Compound & Symmetry & Case & Functional & Remark & Result \\
\hline
TaNbCo4 & P-6m2, #187 & +2.4% biaxial strain in the (0001) plane, other dimensions held & DFT-PBEsol & doubtful & shortest bond length from Ta to its first coordination sphere 2.748 Å \\
TaNbO5 & Pm, #6 & - & DFT-PBEsol & - & shortest bond length from Ta to its first coordination sphere 1.928 Å; distance from Ta to its farthest first-shell neighbor 2.161 Å \\
Ta2Nb2Si3Ge & Pm & - & DFT-PBEsol & - & shortest bond length from Ta to its first coordination sphere 2.634 Å; distance from Ta to its farthest first-shell neighbor 3.230 Å \\
Ta2NbVO10 & Pm, #6 & - & DFT-PBE & - & shortest bond length from Ta to its first coordination sphere 1.856 Å; distance from Ta to its farthest first-shell neighbor 2.255 Å \\
Bi2TaNbO8 & Pm, #6 & - & DFT-PBEsol & - & shortest bond length from Ta to its first coordination sphere 1.900 Å; distance from Ta to its farthest first-shell neighbor 2.100 Å \\
Ta5NbN6 & Cm & - & DFT-r2SCAN & - & shortest bond length from Ta to its first coordination sphere 2.040 Å; distance from Ta to its farthest first-shell neighbor 2.171 Å \\